Simulation summary

compound & system & functional & remark & quadrupole coupling C_Q of ¹⁷O [MHz] \\
\hline
reduced-density amorphous InGaZnO4 (ρ = 5.24 g cm⁻³) & O atom (bonded to 1 In, 1 Ga and 2 Zn; 3.52 Å from the defect) at an O vacancy (charge 0; the missing O was bonded to 1 Ga and 2 Zn; nearest metals Ga at 1.6 Å, Zn at 1.7 Å, Zn at 2.1 Å, Zn at 2.9 Å and Ga at 3.0 Å) & HSE06 on r2SCAN geometries & such values missed their lab check; a learned potential made the glass; includes a lasting rearrangement of the glass & 1.30 \\